First-principles data

Al8 Ir2 Zn1 (space group C2/m, #12); r2SCAN meta-GGA; 46 component of the elastic stiffness tensor in Voigt notation: -5.8 GPa
CeTiO3Cl (space group C2/m); r²SCAN+U; energy above the hull (EAH): 6 meV per atom; mass density: 4.61 g/cm^3